{"compound": "amorphous TiO2", "system": "reaction Ti-O + H2O → Ti-OH + H-O of one molecule with one Ti-O bond, at one 2.02 Å bond picked as typical, with the attacked Ti bonded to 6 O, and the leaving O to 3 Ti at angles of 101° and 138° to the bond", "method": "r2SCAN+rVV10", "remark": "barely checked against measurements; a learned potential made the glass; other bonds change too; probably about 0.2 eV too low, to judge by coupled cluster on molecules; the search is unsure in glasses with a metal; the attacked bond doesn't fully break; a higher saddle may lie on the way", "ΔE‡ (relative to the separated gas molecule and glass) [eV]": 1.40}
{"compound": "amorphous Si3N4 with 4.3 NH2 and 4.3 NH per nm²", "system": "reaction N-H* + Hf(NEtMe)4 → N-Hf(NEtMe)3* + HNEtMe (Hf(NEtMe)4 = tetrakis(ethylmethylamido)hafnium) at a full inhibitor layer of acetylacetone (enol) (bound by Hacac + NH2* → C5H7O2* + NH3; 3.4 per nm²), less one molecule per cell,, 1.16 nm² cell", "method": "rev-vdW-DF2//r2SCAN+rVV10", "remark": "not checked against measurements; its edge-sharing tetrahedra may be unusually reactive; one patch of a glass that a learned potential made; the slab has a lower form", "reaction energy from the separated reactants to the adsorbed products [eV]": 1.74, "net reaction energy with reactants and products at infinite separation [eV]": 1.30}
{"compound": "polar orthorhombic Hf₀.₅Zr₀.₅O₂ with Ti substituting for 6.25% of the cations", "system": "film orientation (111), biaxial strain -1%, one Hf₁₅Zr₁₅Ti₂O₆₄ SQS, switching path: uniform, via tetragonal", "method": "HSE06 on r2SCAN+rVV10 geometries", "remark": "not checked against measurements", "ferroelectric switching barrier [meV per formula unit]": 50.7}
{"compound": "gas-phase silyl-transfer TS leading from the reactants TiCl₄ and SiHCl₃ to the products Ti(SiCl₃)Cl₃ and HCl", "system": "on the singlet surface", "method": "ωB97X-D3(BJ)", "absolute value of the imaginary frequency [cm^-1]": 513, "length of the additional Ti-H bond between the two reactants [angstrom]": 1.99, "Mayer bond order (MBO) of the additional Ti–H bond linking the reactants": 0.17, "net Hirshfeld charge on the first reactant moiety [e]": -0.01}
{"compound": "sublimation 1/2 In2(C8H18As)2(Et)4(s) → InAsC12H28(g) (C8H18As has SMILES CC(C)(C)[As-]C(C)(C)C)", "system": "molecular crystal, sp. gr. P2/c, Z(primitive) = 2", "method": "r2SCAN+rVV10//rev-vdW-DF2", "remark": "the same calculation in rev-vdW-DF2 missed its lab check on differences between like compounds", "static sublimation energy without vibrational contributions [kJ mol⁻¹]": 178.0, "enthalpy of sublimation at 298 K, estimated as the static sublimation energy minus 2RT [kJ mol⁻¹]": 173.0}
{"compound": "O at the symmetric Σ9 (221)[1-10] tilt GB in Mo (bcc)", "system": "interstitial solute, 3.36×10¹⁴ atoms/cm²", "method": "r2SCAN", "shortest O-Mo contact [angstrom]": 2.03, "Bader partial charge on the O solute [e]": -1.23, "segregation-induced normal expansion of the grain boundary, relative to the undecorated boundary [angstrom]": 0.17}
{"compound": "Co in place of Si at the CoSi(001) (B20) / TiN(111) (N-terminated) coincidence interface", "system": "one antisite atom per 1.15 nm², 6:15 coincidence of surface cells, 0° rotation, TiN strained by 1.5% and -2.4%", "method": "PBEsol", "remark": "the same calculation in r2SCAN missed its lab check; an idealized interface, with no sites tried inside the TiN; the interface was relaxed in a higher electronic state", "Rice–Wang change in the work of separation per antisite atom on the TiN fracture surface (negative if embrittling) [eV]": 0.96}
{"compound": "a-SiO₂ (4.1 OH/nm²)", "system": "Br atom (bonded to Hf; accepting an H bond from O; one of 4 alike) of intact adsorbed HfBr4, adsorbate coverage of 0.69 per nm²", "method": "r2SCAN+rVV10", "remark": "one small patch, and a learned potential made the glass; the surface is metastable, as it has a lower form", "d_Br-Hf [angstrom]": 2.60, "H-bond distance as acceptor, measured to the H on the donor O [angstrom]": 2.45, "Δz above the uppermost heavy atom of the adsorbate-free surface [angstrom]": -0.1}
{"compound": "the gas-phase dissociative ionization e⁻ + TaF3(OH) → TaF3 + OH⁺ + 2 e⁻", "method": "r2SCAN-D4//ωB97X-D3(BJ)", "remark": "not checked against measurements", "thermochemical onset at 0 K [eV]": 17.92}
{"compound": "reaction Rh(EtCp)* → Rh(cyclo[C(CHCH3)CHCHCHCH])* + H* on Rh(111) precovered with 3.0 I per nm²", "system": "surface cell area 1.01 nm²", "method": "rev-vdW-DF2", "remark": "this method puts whole depositions too far uphill", "reaction energy with each species adsorbed separately [eV]": -0.18}
{"compound": "gas-phase dissociative ionization e⁻ + Mg(thd) → Mg⁺ + thd + 2 e⁻", "system": "thd: 2,2,6,6-tetramethyl-3,5-heptanedionato", "method": "B2GP-PLYP-D3(BJ)//ωB97X-D3(BJ)", "remark": "not checked against measurements", "thermochemical onset at 0 K [eV]": 11.10}
{"compound": "the aqueous equilibrium [In(H2O)6]³⁺ + C6H5O7³⁻ ⇌ [In(C6H5O7)(H2O)3] + 3 H2O", "system": "ligand, in any protonation state: citrate", "method": "ωB97M-V/SMD//B3LYP-D4 with no outer waters", "remark": "this method missed its lab check; the method's mean absolute error on like measurements is 8.1 log units", "log K for binding at 25 °C": 30.0, "standard Gibbs free energy of reaction at 25 °C [kJ mol⁻¹]": -171.4}
{"compound": "an O vacancy near the interface of HfO2/SiO2 on Si(001)", "system": "0.3 Å into the Si from interface 1, the upper (001) face of Si against SiO2, total charge 0, reaction: among the atoms of Si-Si + HCl, a step that breaks Si-Si, Hf-Cl and O-H and forms Si-H, Si-Cl and Si-H", "method": "r2SCAN+rVV10", "remark": "one path at one site in one model; an end point may not be fully relaxed; not checked against measurements", "initial-state energy relative to the isolated neutral site and gas-phase HCl [eV]": -1.33}
{"compound": "bare silicon (001) wafer surface, 2×1 reconstructed", "system": "reaction AsH2C(CH3)3(g) → AsHC(CH3)3* + H* (dissociative adsorption) at neighbouring atoms of two dimers in one row (bare Ge and bare Ge), 2.36 nm² surface cell", "method": "RPBE//r2SCAN+rVV10", "remark": "not checked against measurements", "E_ads before reaction (negative = bound) [eV]": -0.47}
{"compound": "molecular O₂ interstitial defect in amorphous InZnO (In/Zn = 2/1)", "system": "site next to a void, relaxing at q = 0 to triplet O₂ with no O–metal bonds, Fermi level at the CBM, referenced to gas-phase O₂", "method": "r2SCAN", "remark": "a learned potential made the glass; not checked against measurements, and a related check on crystals missed; without dispersion; one site in one model; in a larger cell the conduction band may take its electrons", "formation energy in charge state -2 [eV]": 0.13}
{"compound": "interstitial H near the interface of Al2O3 on As-terminated In0.5Ga0.5As(001)", "system": "1.3 Å inside In₀.₅Ga₀.₅As from interface 2 between its bottom As-terminated (001) surface and Al₂O₃, bound to 1 As in the +1 charge state and 1 As in the -1 state", "method": "r2SCAN", "remark": "one site in one model; one charge is only metastable; not converged with the cell's size; a charge may be bound only by the small cell; the same calculation in HSE06 missed its lab check", "trap energy ET − EV for the 0/-1 transition, with respect to the In₀.₅Ga₀.₅As valence band [eV]": 0.41}
{"compound": "an adlayer of BH on Ni(111)", "system": "0.85 nm² cell", "method": "optB88-vdW//rev-vdW-DF2", "remark": "not checked against measurements; the surface itself rearranges; at best metastable in rev-vdW-DF2", "average formation energy per adsorbate at a coverage of 23.6 nm⁻², relative to gas-phase BH₃ and H₂ [eV]": -0.97}
{"compound": "gaseous SCl3⁺", "system": "singlet, cation of: sulfur trichloride", "method": "ωB97X-D3(BJ)", "mode 1 harmonic frequency (6 modes sorted low to high) [cm^-1]": 212, "mode 2 harmonic frequency (6 modes sorted low to high) [cm^-1]": 212, "mode 3 harmonic frequency (6 modes sorted low to high) [cm^-1]": 289, "mode 4 harmonic frequency (6 modes sorted low to high) [cm^-1]": 559, "mode 5 harmonic frequency (6 modes sorted low to high) [cm^-1]": 591, "mode 6 harmonic frequency (6 modes sorted low to high) [cm^-1]": 592}
{"compound": "YNiIn", "space_group": "P-62m, no. 189", "system": "r2SCAN lattice parameters and atomic positions", "method": "LAK", "mean Fermi velocity vF [×10⁵ m/s]": 4.25}
{"compound": "a-Si₂N₂O surface with 1.7 NH₂ nm⁻², 3.4 OH nm⁻² and 3.4 NH nm⁻²", "system": "reaction O-H* + MoOCl4 → O-MoCl4(OH)*, surface cell area 1.18 nm², p = 10 Pa", "method": "transition-state theory on rev-vdW-DF2//r2SCAN+rVV10", "remark": "this method missed its lab check on sticking probabilities; a higher saddle may lie on the way; its edge-sharing tetrahedra may be unusually reactive; one patch of a glass that a learned potential made; the product can fall back, so it assumes a further step that takes 1 s; the product is barely a minimum; the slab has a lower form; with estimated vibrations", "common logarithm of the net per-site reaction rate in s⁻¹ at 150 °C, competition from other reactions ignored": -10.6, "common logarithm of the net per-site reaction rate in s⁻¹ at 250 °C, competition from other reactions ignored": -11.4, "common logarithm of the net per-site reaction rate in s⁻¹ at 350 °C, competition from other reactions ignored": -11.9, "common logarithm of the net per-site reaction rate in s⁻¹ at 450 °C, competition from other reactions ignored": -12.3}
{"compound": "Pd5Al", "space_group": "Pnma", "method": "r2SCAN+rVV10//rev-vdW-DF2", "remark": "not checked against measurements; counts from a falsely ferromagnetic state of an element", "Gibbs energy of formation, harmonic approximation, 200 °C [eV atom⁻¹]": -0.455, "Gibbs energy of formation, harmonic approximation, 300 °C [eV atom⁻¹]": -0.455, "Gibbs energy of formation, harmonic approximation, 400 °C [eV atom⁻¹]": -0.455}
{"compound": "the reaction 3 MoO2Cl2(g) + SiCl4(g) + 11 H2(g) → Mo3Si(s) + 10 HCl(g) + 6 H2O(g)", "method": "CCSD(T) with measured sublimation enthalpies and rev-vdW-DF2's formation energy of the solid", "ΔrH(298 K) [eV]": -0.47}
{"compound": "RuAl", "space_group": "Pm-3m", "system": "free-standing 0.57 nm diameter [110] nanowire, 8 atoms per repeat, as Al4Ru4", "method": "RPBE on rescaled r2SCAN geometries", "remark": "not checked against measurements", "formation energy per atom relative to the parent bulk crystal at 0 K [eV atom⁻¹]": 1.425, "excess energy per unit nominal surface area at 0 K [J/m^2]": 2.38}
{"compound": "the reaction TaBr5(g) + 2 SiCl4(g) + 13/2 H2(g) → TaSi2(s) + 5 HBr(g) + 8 HCl(g)", "method": "CCSD(T) with measured sublimation enthalpies and rev-vdW-DF2's formation energy of the solid", "ΔrH(298 K) [eV]": 7.79}
{"compound": "Ir", "space_group": "Fm-3m, no. 225", "system": "hop of a single Mg impurity into an adjacent Ir vacancy, migration path of 2.72 Å, initial-to-final site vector (0, 0.5, 0.5) in crystal coordinates", "method": "RPBE + a wind-force scattering model", "remark": "the same calculation in r2SCAN missed its lab check; its sign is often wrong in transition metals", "electron-wind coefficient K = Z*_wind ρ for current along the jump (negative for a push along the electron flow) [μΩ-cm]": 29}
{"compound": "HfZrO₄", "space_group": "Cmmm, no. 65", "system": "Gd incorporated on the Hf sublattice", "method": "HSE06", "remark": "a lower state may be missing; a further charge may be stable; not checked against measurements", "highest stable defect charge state [e]": 1, "lowest thermodynamically stable charge state [e]": -1}
{"compound": "Ca₅Hg₃", "space_group": "I4/mcm, no. 140", "system": "r2SCAN lattice parameters and atomic positions", "method": "PBEsol", "mean Fermi velocity vF [×10⁵ m/s]": 3.45}
{"compound": "SrPd₂As₂", "space_group": "I4/mmm, no. 139", "system": "r2SCAN lattice parameters and atomic positions", "method": "r2SCAN + Boltzmann transport with a constant relaxation time", "remark": "this method missed its lab check on Hall coefficients for a constant mean free path; a component's sign depends on the scattering that is assumed", "ordinary Hall coefficient for B ∥ a and ωcτ ≪ 1 at 295 K (RH < 0 for electrons) [×10⁻¹⁰ m³/C]": 0.116, "RH (ordinary, B → 0, B ∥ c, T = 295 K, negative if electron-like) [×10⁻¹⁰ m³/C]": -0.764, "low-field ordinary Hall constant at 295 K, averaged over field directions (positive if hole-like) [×10⁻¹⁰ m³/C]": -0.177}
{"compound": "the aqueous oxidation of the Si-C bond of Si(OH)3-CH3 (a cluster model of a low-k organosilicate) by H2O2 with F⁻", "system": "3 further explicit waters, etchant at 1 mol/L, its parts already together, multistep oxidation", "method": "DLPNO-CCSD(T)/CBS//B3LYP-D4 plus ωB97M-V/SMD solvation", "remark": "this method missed its lab check", "reactant-complex free energy at 25 °C, referenced to the free reactants [kJ mol⁻¹]": 10.3, "Gibbs free energy difference ΔG at 25 °C of transition state 1 (Si-O formation accompanied by H transfer) with respect to the sum of the isolated reactants [kJ mol⁻¹]": 74.6, "G(adduct intermediate) − G(separated reactants) at 25 °C [kJ mol⁻¹]": 62.0, "Gibbs energy of the second transition state relative to the separated reactants (C-O forms, Si-C breaks, O-O breaks and H transfer, 25 °C) [kJ/mol]": 147.3, "ΔG(separated reactants → product complex) at 25 °C [kJ mol⁻¹]": -329.6}
{"compound": "cleavage of the Te(NH₂)–NH₂ bond in gas-phase Te(NH₂)₂", "method": "B2GP-PLYP-D3(BJ)//ωB97X-D3(BJ)", "remark": "not checked against measurements", "energy required to break the bond at T = 0 K [eV]": 2.25}
{"compound": "diamond-cubic Ge", "space_group": "Fd-3m", "system": "Ag on Ge's site, net spin 1 μB at charge -2 and 0 μB at charge -3", "method": "HISS", "remark": "such values missed their lab check", "emission FWHM at 0 K for hole capture in charge state -3 [eV]": 0.08}
{"compound": "layer of (100)-oriented o-Hf₀.₅Zr₀.₅O₂ with an amorphous SiO₂ underlayer", "system": "Hf atom (bonded to 6 O at 2.10 to 2.34 Å and 1 Si at 2.83 Å; 1.9 Å from the defect's centre; 1.3 Å into the orthorhombic Hf0.5Zr0.5O2 from the interface) at an O vacancy (charge -1; spin moment 1 μB; 0.3 Å into the orthorhombic Hf0.5Zr0.5O2 from the interface) in a stack", "method": "r2SCAN ΔSCF on HSE06 geometries", "remark": "atoms' shifts narrowly missed their lab check; one small model of the interface; the alloy is an ordered stand-in; the mean of any spin-split line; the frozen core made Hf's shifts 21% too large in test molecules", "core-level Hf 4f binding-energy shift (relative to the mean line inside the orthorhombic Hf0.5Zr0.5O2 without the defect) [eV]": -1.14}